Computed values

[MACE-MPA-0 (machine-learned potential)] NbWCr2N2 (space group #129), biaxial ε∥ = +0.75%, (100) plane: strain energy per atom = 1.415 meV/atom, mean in-plane stress (negative in compression) = 2.668 GPa
[GGA-PBE] Sc2HfGeO7 (space group #8), at a pressure of 5 GPa: unit cell dimension a = 25.80 Å, cell length b = 3.319 Å, c-axis length = 6.015 Å, density = 5.976 g/cm^3, average nearest-neighbor distance ⟨dNN⟩ = 1.931 Å, average distance from the Sc site to the atoms in its nearest-neighbour shell = 2.291 Å
[PET-OMat-S (machine-learned potential)] rock-salt LaS (space group Fm-3m): bulk modulus K = 78 GPa; vs experimental value: bulk modulus = 89 GPa
[LDA] Ti5Al2C3 (space group R-3m), +3% biaxial strain in the (0001) plane, other dimensions held (remark: doubtful): strain energy per atom = 29.42 meV/atom